Simulation summary

formula & system & theory & remark & valence band maximum of the slab's upper half relative to vacuum [eV] & CBM of the slab's upper half vs. vacuum [eV] \\
\hline
F-covered α-quartz SiO$_{2}$(0001) (9.7 F nm⁻²) with 0.7 HF nm⁻² adsorbed & surface unit cell of 1.44 nm² & HSE06//r2SCAN+rVV10 & a rebuilt layer, which a real surface needn't reach & -10.07 & -1.85 \\